compound & symmetry & case & functional & remark & result \\
\hline
Y2TaNbO8 & P2 & - & mBJ & - & energy at which optical absorption first reaches 10 per micrometre 5.122 eV; reflectivity R(λ = 589 nm) 12.36 %; real refractive index (589 nm) 2.084; extinction coefficient κ (λ = 589 nm) 0.000; real refractive index (193 nm) 2.568; extinction coefficient κ (λ = 193 nm) 0.837 \\
orthorhombic Ca$_2$CoCuN$_2$ & Pmmm & - & PBEsol+DMFT & - & maximum long-time d-shell magnetic moment in the paramagnetic phase 1.659 Bohr magnetons; largest unscreened (instantaneous) d-shell local moment 1.921 Bohr magnetons \\
monoclinic Sr$_4$BiBr$_5$ & C2/m & - & GGA-PBEsol & - & compression modulus 13 GPa \\
orthorhombic CaMn$_2$O$_3$ & Cmmm & fixed CaCu$_2$O$_3$ cell & r2SCAN meta-GGA & - & net magnetization 1.21 μB/atom \\
rock-salt nickelous oxide & - & -0.8% (001) biaxial strain & r2SCAN meta-GGA & not the ground state & lowest zone-center optical phonon frequency (negative if imaginary) 237.4 cm-1 \\
monoclinic In$_3$Al$_2$N$_3$As$_2$ & Cm & - & vdW-DF3-opt2 & doubtful: it includes the strain energy of another functional's geometry & ΔH$_f$ -0.33 eV atom⁻¹ \\
tetragonal TaMnPd$_6$ & P4/mmm & at p = 5 GPa & GGA-PBEsol & - & lattice parameter a 3.859 Å; lattice parameter c 7.701 Å; density ρ 12.66 g/cm3; ⟨d$_{NN}$⟩ 2.717 Å; distance from manganese to the closest atom in its first coordination shell 2.729 Å; largest Mn–ligand distance in the first coordination shell 2.739 Å \\
Co2CuAl4 & C2/m & - & GGA-PBEsol & - & net magnetization 0.10 μB/atom \\
orthorhombic Mg$_3$NbO$_4$ & Cmmm & - & GGA-PBEsol & doubtful: the cells may be in different spin or electronic states, so their differences needn't come from the stated change & compression modulus 177 GPa \\
cubic CaHfPb$_2$O$_6$ & F$\bar{4}$3m & - & HSE06 hybrid DFT & - & theoretical lowest direct bandgap 4.282 eV; median ħω of optical transitions 8.314 eV \\
orthorhombic silicon(IV) sulfide & - & - & rev-vdW-DF2 & doubtful: it relaxed to a cell whose proportions differ from the given one's by over 8% & median ħω of optical transitions 6.946 eV \\
tetragonal CaRuO$_4$ & I4$_1$/a & - & SevenNet-0 (machine-learned potential) & not the ground state & ΔH$_f$ -1.66 eV atom⁻¹ \\